First-principles data

Calculations on the C(B)-Hᵢ associate in c-boron nitride (charge -1, spin 1/2, about Cs symmetry, nucleus: B with 4 N at 1.49 to 1.59 Å, 2.38 Å from the atom with the most spin) with DFT-HSE06 (remark: this charge is never the stable one; in a test radical the isotropic part was over 25% off the all-electron value) yield an a_iso(¹¹B) of 5.39 MHz and a ¹¹B anisotropic hyperfine constant b (A∥ = a + 2b) of 1.90 MHz.